* low-density a-InGaZnO4 (ρ = 5.24 g/cm³), O atom (bonded to 1 In, 1 Ga and 2 Zn; 2.50 Å from the defect) at an O vacancy (charge +2; the missing O was bonded to 2 Ga and 1 Zn; nearest metals Ga at 1.8 Å, Ga at 2.0 Å, Zn at 2.3 Å, Zn at 3.0 Å and Zn at 3.7 Å): DFT-r2SCAN (remark: such values missed their lab check; a learned potential made the glass; includes a lasting rearrangement of the glass) oxygen-17 quadrupolar coupling C_Q 2.65 MHz, quadrupolar asymmetry 0.76